First-principles data

transition-state theory on HSE06-D3(BJ)//r²SCAN+rVV10 run on OH-terminated amorphous HfO2 (6.7 OH nm⁻²), reaction O-H* + HfCl4 → O-HfCl3* + HCl at a full inhibitor layer of butylamine (bound by BuNH2 + OH* → C4H10N* + H2O; 4.2 per nm²), 1.19 nm² cell, gas at 10 Pa (remark: not checked against measurements; from a constrained structure, not a true saddle; one patch of a glass that a learned potential made; the top may be a constrained point on the way into the layer; with estimated vibrations) finished: base-10 logarithm of the per-site net rate in s⁻¹ at 150 °C, assuming no competing reactions = 4.1, base-10 logarithm of the per-site net rate in s⁻¹ at 250 °C, assuming no competing reactions = 3.5, base-10 logarithm of the per-site net rate in s⁻¹ at 350 °C, assuming no competing reactions = 2.9
optB88-vdW//r²SCAN+rVV10 run on clean TiN(100), reaction MoCl5 → MoCl5* (between the inhibitors) at a full inhibitor layer of 1,2-ethanedithiol (bound by ethanedithiol → C2H5S2* + ½ H2; 3.4 per nm²), 1.78 nm² cell (remark: not checked against measurements; the inhibitors move aside, over an unknown barrier; the reference layer relaxed to a lower form; the top may be a constrained point on the way into the layer) finished: ETS relative to the separated reactants = -1.29 eV
rev-vdW-DF2//r²SCAN+rVV10 run on clean W(110) surface, reaction HfCp(OMe)3 → C8H13HfO3* + H* (by C-H scission; HfCp(OMe)3 = (cyclopentadienyl)trimethoxohafnium) at a full inhibitor layer of butanethiol (bound by BuSH → C4H9S* + ½ H2; 6.1 per nm²), less one molecule per cell,, 1.48 nm² cell (remark: not checked against measurements; an unconfirmed saddle; the inhibitors move aside, over an unknown barrier; the reference layer relaxed to a lower form) finished: ETS relative to the separated reactants = 1.66 eV, activation barrier from the adsorbed state = 2.30 eV, change in transition-state energy due to the inhibitor (inhibited − uninhibited, most favorable site on each) = 4.33 eV
transition-state theory on optB88-vdW//r²SCAN+rVV10 run on Ru(0001)-(2×2)-O (0.25 ML, hcp sites), tetrakis(dimethylamido)hafnium adsorbed on a full inhibitor layer of (dimethylamino)trimethylsilane (bound by SiMe3(NMe2) → SiC3H9* + C2H6N*; 1.1 per nm²), less one molecule per cell,, 1.76 nm² cell (remark: not checked against measurements; with estimated vibrations) finished: Arrhenius parameter Ea of molecular desorption at 250 °C = 2.63 eV, log10 of the molecular desorption rate constant in s⁻¹ at 150 °C = -8.8, log10 of the molecular desorption rate constant in s⁻¹ at 250 °C = -2.8, log10 of the molecular desorption rate constant in s⁻¹ at 350 °C = 1.2
transition-state theory on ωB97M-V//r²SCAN+rVV10 run on OH-terminated amorphous SiO2 (4.1 OH nm⁻²), dicarbonyl(cyclopentadienyl)(ethyl)ruthenium adsorbed on a full inhibitor layer of bis(dimethylamino)dimethylsilane (bound by SiMe2(NMe2)2 + H* → SiC4H12N* + C2H7N; 2.1 per nm²), less one molecule per cell,, 1.45 nm² cell (remark: not checked against measurements; one patch of a glass that a learned potential made; the reference layer relaxed to a lower form; the slab has a lower form; with estimated vibrations) finished: Arrhenius parameter Ea of molecular desorption at 250 °C = 0.73 eV, log10 of the molecular desorption rate constant in s⁻¹ at 150 °C = 9.2, log10 of the molecular desorption rate constant in s⁻¹ at 250 °C = 10.9, log10 of the molecular desorption rate constant in s⁻¹ at 350 °C = 12.0
rev-vdW-DF2//r²SCAN+rVV10 run on clean Cu(111) surface, reaction Ru(PhEt)(Et-chd) → Ru(PhEt)* + Et-chd* (Ru(PhEt)(Et-chd) = (1-ethyl-1,4-cyclohexadiene)(ethylbenzene)ruthenium), 1.48 nm² cell (remark: r2SCAN+rVV10 missed its lab check on barriers; a higher saddle may lie on the way; its electronic state is in doubt; the path was followed in a higher electronic state; the saddle covers only part of the step; the saddle may be that of another motion) finished: activation barrier from the adsorbed state = 1.14 eV, ETS relative to the separated reactants = 0.22 eV